Computed values

| compound | symmetry | case | functional | calculated band gap [eV] | experiment |
|---|---|---|---|---|---|
| Al5As2Sb3 | #44 | - | r²SCAN0 | 2.39 | - |
| rock-salt sodium bromide | #225 | - | MS2 | 4.99 | band gap 7.5 eV (NaCl structure, approximate value) |
| Ca3S2SrTe2 | #65 | biaxial ε∥ = -1.5%, (001) plane | AK13 | 2.97 | - |
| AlB2GaN4 | #8 | -2.4% biaxial strain parallel to (100), zero out-of-plane strain | hybrid DFT (HSE06) | 5.25 | - |